First-principles data

According to HSE06 at r²SCAN's lattice, As_Ga-Be_Ga in zinc blende gallium monoarsenide [F-43m] (charge +1, Cs symmetry) has a Be–As separation averaged over 4 neighbours of the defect's beryllium atom (64-site supercell, single-k-point sampling) of 2.289 Å.